Simulation summary

Formula  Symmetry  System  Theory  Remark  Result
monoclinic O2Zr  #14  aluminum-for-zirconium substitution paired with a tantalum-for-zirconium substitution, charge -1, spin 1/2, about C1 symmetry, nucleus: Zr with 7 O at 2.04 to 2.28 Å, 3.4 Å from the atom with the most spin  PBEsol on HSE06 geometries  hardly checked against measurements for such a metal; the isotropic part lacks core polarization  axial ⁹¹Zr hyperfine coupling b (A∥ = a + 2b) 0.67 MHz
Hf(NMe2)4 adsorbed on fluorinated rutile SnO2(110), with 4.7 terminal F and 4.7 bridging F per nm²  -  coverage 0.78 per nm², intact  r²SCAN+rVV10  a lower structure may have been missed; at best metastable, as a reacted form is lower in r2SCAN+rVV10  nonlocal dispersion term of the adsorption energy -0.83 eV